Calculated properties

Crystal & Space group & Case & Method & Result \\
\hline
V-Mo-Ti compound V$_{2}$MoTi & Immm, No. 71 & - & PET-OMat-S (machine-learned potential) & Γ-point frequency of the computational cell's topmost phonon branch 259.0 cm^-1 \\
strontium hafnium oxide & C2/m, No. 12 & - & r2SCAN+D3(BJ)-ATM & Γ-point frequency of the computational cell's topmost phonon branch 665.0 cm^-1 \\
Cs$_{2}$Cu$_{2}$TeSe & Pm, No. 6 & - & r2SCAN & Γ-point frequency of the computational cell's topmost phonon branch 311.5 cm^-1; mixing enthalpy with respect to Cmcm CsCuSe and Cmcm CsCuTe 4.763 meV/atom \\
potassium calcium bismuth arsenide (K$_{4}$Ca$_{4}$Bi$_{3}$As) & I4mm, No. 107 & - & r2SCAN & Γ-point frequency of the computational cell's topmost phonon branch 230.8 cm^-1; mixing enthalpy with respect to P4/nmm KCaAs and P4/nmm KCaBi 6.956 meV/atom \\
sodium tetrathiophosphate & Pmn2$_{1}$, No. 31 & - & PBEsol & Γ-point frequency of the computational cell's topmost phonon branch 555.3 cm^-1 \\
SiGe3O8 & P2 & - & r2SCAN & Γ-point frequency of the computational cell's topmost phonon branch 848.4 cm^-1; mixing enthalpy with respect to Pbcn GeO$_{2}$ and Pbcn SiO$_{2}$ 11.96 meV/atom \\
scandium gallium sulfide (ScGaS$_{3}$) & P2$_{1}$/m, No. 11 & - & HSE06+D3 & Γ-point frequency of the computational cell's topmost phonon branch 410.9 cm^-1 \\
SiGe$_{3}$S$_{4}$Se$_{4}$ & P1, No. 1 & - & r2SCAN & Γ-point frequency of the computational cell's topmost phonon branch 512.0 cm^-1; mixing enthalpy with respect to Cc GeSSe and Cc SiSSe -1.790 meV/atom \\
AgVO3 & R-3 & - & r2SCAN & Γ-point frequency of the computational cell's topmost phonon branch 797.9 cm^-1 \\
CaIrO3-type magnesium metagermanate & - & - & LDA & Γ-point frequency of the computational cell's topmost phonon branch 750.0 cm^-1 \\
ZnInPTe & R3m, No. 160 & - & HISS & Γ-point frequency of the computational cell's topmost phonon branch 352.5 cm^-1 \\
bismuth(III) telluride & C2/m, No. 12 & - & r2SCAN+D3(BJ) & Γ-point frequency of the computational cell's topmost phonon branch 146.0 cm^-1 \\
BaCaLaNbO6 & I-4 & - & PBEsol & Γ-point frequency of the computational cell's topmost phonon branch 761.9 cm^-1 \\
CaFeOS & P2$_{1}$, No. 4 & +2.4% (100) biaxial strain, out-of-plane dimension fixed & PET-OMat-S+D3(BJ) (machine-learned potential) & Γ-point frequency of the computational cell's topmost phonon branch 518.4 cm^-1; elastic strain energy 10.45 meV/atom; ⟨σ$_{∥}$⟩ (tension positive) 3.675 GPa \\
La3YLu2Sb3Bi3 & Cm & - & PET-OMAD-S (machine-learned potential) & Γ-point frequency of the computational cell's topmost phonon branch 142.4 cm^-1 \\
Sn$_{4}$SSe$_{2}$Te & Pmm2, No. 25 & - & r2SCAN & Γ-point frequency of the computational cell's topmost phonon branch 202.3 cm^-1 \\
H$_{2}$As$_{2}$ZrO$_{6}$ & P$\bar{3}$m1, No. 164 & - & HSE06+D3 & Γ-point frequency of the computational cell's topmost phonon branch 2345 cm^-1 \\
Y$_{2}$Ag$_{2}$Se$_{3}$S & Cm, No. 8 & - & HSE06 & Γ-point frequency of the computational cell's topmost phonon branch 270.1 cm^-1; mixing enthalpy with respect to C2/m YAgS$_{2}$ and C2/m YAgSe$_{2}$ 3.801 meV/atom \\
AlGa$_{3}$GeSb$_{2}$Te & Cm, No. 8 & - & r2SCAN & Γ-point frequency of the computational cell's topmost phonon branch 349.4 cm^-1; mixing enthalpy with respect to I$\bar{4}$2m Ga$_{4}$GeSb$_{2}$Te and I$\bar{4}$2m Al$_{4}$GeSb$_{2}$Te 1.542 meV/atom \\
Ti2Pd & Fmmm & - & EAM (force field) & Γ-point frequency of the computational cell's topmost phonon branch 269.5 cm^-1 \\
Ra$_{3}$Sr$_{3}$S$_{2}$O$_{4}$ & P$\bar{1}$, No. 2 & - & r2SCAN+D3(BJ) & Γ-point frequency of the computational cell's topmost phonon branch 371.8 cm^-1 \\
Rh4CuCoTi6 & I4/mmm & - & PET-OMat-S (machine-learned potential) & Γ-point frequency of the computational cell's topmost phonon branch 256.9 cm^-1 \\
YInSiGeO$_{7}$ & P1, No. 1 & - & r2SCAN & Γ-point frequency of the computational cell's topmost phonon branch 1007 cm^-1; mixing enthalpy with respect to C2 YInGe$_{2}$O$_{7}$ and C2 YInSi$_{2}$O$_{7}$ 5.937 meV/atom \\
In$_{2}$TeSe & Ima2, No. 46 & - & PET-OMAD-S (machine-learned potential) & Γ-point frequency of the computational cell's topmost phonon branch 210.9 cm^-1 \\
AgMnInTe3 & P1 & +1.5% biaxial strain in the (100) plane & r2SCAN & Γ-point frequency of the computational cell's topmost phonon branch 191.4 cm^-1; maximum atom-resolved spin moment 4.477 μ_B; elastic strain energy 2.268 meV/atom; ⟨σ$_{∥}$⟩ (tension positive) 0.730 GPa \\
Rb$_{2}$TeSOF$_{4}$ & Cm, No. 8 & - & r2SCAN & Γ-point frequency of the computational cell's topmost phonon branch 811.9 cm^-1; mixing enthalpy with respect to C2/m Rb$_{2}$TeO$_{2}$F$_{4}$ and C2/m Rb$_{2}$TeS$_{2}$F$_{4}$ 15.15 meV/atom \\
BeZn$_{2}$SeS$_{2}$ & P3m1, No. 156 & - & PBEsol & Γ-point frequency of the computational cell's topmost phonon branch 534.2 cm^-1 \\
lanthanum molybdenum nitride (LaMoN$_{3}$) & Pmc2$_{1}$, No. 26 & - & HSE06 & Γ-point frequency of the computational cell's topmost phonon branch 966.8 cm^-1 \\
HfBr4 & P2/c & - & MACE-MPA-0+D3(BJ) (machine-learned potential) & Γ-point frequency of the computational cell's topmost phonon branch 252.4 cm^-1 \\
In$_{4}$SnGeS$_{2}$ & I$\bar{4}$, No. 82 & - & r2SCAN & Γ-point frequency of the computational cell's topmost phonon branch 232.9 cm^-1; mixing enthalpy with respect to I$\bar{4}$2d In$_{2}$SnS and I$\bar{4}$2d In$_{2}$GeS 7.160 meV/atom \\
Sc2AlGa & Amm2 & - & PET-OMat-S (machine-learned potential) & Γ-point frequency of the computational cell's topmost phonon branch 312.4 cm^-1 \\
cesium potassium fluoride (CsK$_{4}$F$_{5}$) & C2/m, No. 12 & - & PBEsol & Γ-point frequency of the computational cell's topmost phonon branch 257.1 cm^-1 \\